First-principles data

| crystal | system | functional | q_Bader(La, reacting atom) at the TS [e] | q_Bader(F, reacting atom) at the TS [e] | q_Bader(Al, reacting atom) at the TS [e] | q_Bader(C, reacting atom) at the TS [e] |
|---|---|---|---|---|---|---|
| LaF3(0001) | ligand transfer F* + AlCl(CH3)2 → CH3* + AlFCl(CH3), which hands CH3 to a top La atom (originally bonded to 9 F; already with 2 CH3 in place of as many F), 1.33 nm² cell | r2SCAN+rVV10 | 2.26 | -0.88 | 2.44 | -0.54 |